Simulation summary

fcc Ir(100) under a thin melt-quenched Ta layer, layer of 26 atoms per nm², mean of 2 samples, 118 Å² surface cell; r²SCAN (remark: a learned potential made the layer; the samples are probably one ordered structure); d_Ir-Ta (mean, added atom–substrate bonds): 2.85 angstrom